{"compound": "Ca3AlP3", "space_group": "Cmce, No. 64", "system": "T = 300 K", "method": "r2SCAN", "percentage ratio of third-order to harmonic forces under classical thermal sampling": 18, "4ph percentage of the scattering rate of heat-carrying modes": 7, "tunnelling contribution as a percentage of thermal conductivity": 13}
{"compound": "CoV2S6", "space_group": "C2/m, No. 12", "system": "T = 300 K", "method": "r²SCAN+rVV10", "percentage ratio of third-order to harmonic forces under classical thermal sampling": 15, "4ph percentage of the scattering rate of heat-carrying modes": 4, "tunnelling contribution as a percentage of thermal conductivity": 1}
{"compound": "Sr2P2S6", "space_group": "P2_1/c, No. 14", "system": "T = 300 K", "method": "r2SCAN", "percentage ratio of third-order to harmonic forces under classical thermal sampling": 16, "4ph percentage of the scattering rate of heat-carrying modes": 7, "tunnelling contribution as a percentage of thermal conductivity": 8}
{"compound": "NiP2O6", "space_group": "C2/c, No. 15", "system": "T = 300 K", "method": "r²SCAN+U", "percentage ratio of third-order to harmonic forces under classical thermal sampling": 12, "4ph percentage of the scattering rate of heat-carrying modes": 12, "tunnelling contribution as a percentage of thermal conductivity": 4}
{"compound": "FeON", "space_group": "I4/mmm, No. 139", "system": "T = 300 K", "method": "r2SCAN", "percentage ratio of third-order to harmonic forces under classical thermal sampling": 18, "4ph percentage of the scattering rate of heat-carrying modes": 14, "tunnelling contribution as a percentage of thermal conductivity": 8}
{"compound": "Cu2NiGeO4", "space_group": "P2/m, No. 10", "system": "T = 300 K", "method": "r²SCAN+U", "percentage ratio of third-order to harmonic forces under classical thermal sampling": 15, "4ph percentage of the scattering rate of heat-carrying modes": 13, "tunnelling contribution as a percentage of thermal conductivity": 1}
{"compound": "Y3Sc2Al3O12 garnet", "system": "T = 600 K", "method": "r2SCAN", "percentage ratio of third-order to harmonic forces under classical thermal sampling": 19, "4ph percentage of the scattering rate of heat-carrying modes": 7, "tunnelling contribution as a percentage of thermal conductivity": 36}
{"compound": "beta-K2Te2", "system": "T = 300 K", "method": "r²SCAN+rVV10", "percentage ratio of third-order to harmonic forces under classical thermal sampling": 29, "4ph percentage of the scattering rate of heat-carrying modes": 14, "tunnelling contribution as a percentage of thermal conductivity": 13}
{"compound": "Ba2MgP2", "space_group": "Ibam, No. 72", "system": "T = 600 K", "method": "r²SCAN+rVV10", "percentage ratio of third-order to harmonic forces under classical thermal sampling": 26, "4ph percentage of the scattering rate of heat-carrying modes": 14, "tunnelling contribution as a percentage of thermal conductivity": 17}
{"compound": "LaMg2ZnP3", "space_group": "P6_3/mmc, No. 194", "system": "T = 600 K", "method": "r2SCAN", "percentage ratio of third-order to harmonic forces under classical thermal sampling": 27, "4ph percentage of the scattering rate of heat-carrying modes": 11, "tunnelling contribution as a percentage of thermal conductivity": 4}
{"compound": "BaZn3(BO3)2F2", "space_group": "P-3", "system": "at 600 K", "method": "r2SCAN", "percentage ratio of third-order to harmonic forces under classical thermal sampling": 23, "4ph percentage of the scattering rate of heat-carrying modes": 17, "tunnelling contribution as a percentage of thermal conductivity": 37}
{"compound": "KNaLaTaO5", "space_group": "P4/nmm, No. 129", "system": "T = 300 K", "method": "r2SCAN", "percentage ratio of third-order to harmonic forces under classical thermal sampling": 16, "4ph percentage of the scattering rate of heat-carrying modes": 13, "tunnelling contribution as a percentage of thermal conductivity": 13}
{"compound": "CaMn(SeO4)2", "space_group": "I-4m2, No. 119", "system": "T = 300 K", "method": "r²SCAN+U", "percentage ratio of third-order to harmonic forces under classical thermal sampling": 16, "4ph percentage of the scattering rate of heat-carrying modes": 19, "tunnelling contribution as a percentage of thermal conductivity": 26}
{"compound": "ZnSnAsP", "space_group": "Cc, No. 9", "system": "T = 300 K", "method": "r2SCAN", "percentage ratio of third-order to harmonic forces under classical thermal sampling": 17, "4ph percentage of the scattering rate of heat-carrying modes": 9, "tunnelling contribution as a percentage of thermal conductivity": 0.00}
{"compound": "PdF2-type MgF2", "system": "T = 600 K", "method": "r2SCAN", "percentage ratio of third-order to harmonic forces under classical thermal sampling": 23, "4ph percentage of the scattering rate of heat-carrying modes": 13, "tunnelling contribution as a percentage of thermal conductivity": 22}
{"compound": "Ge2Se3", "space_group": "R-3m, No. 166", "system": "T = 300 K", "method": "r²SCAN+rVV10", "percentage ratio of third-order to harmonic forces under classical thermal sampling": 20, "4ph percentage of the scattering rate of heat-carrying modes": 6, "tunnelling contribution as a percentage of thermal conductivity": 4}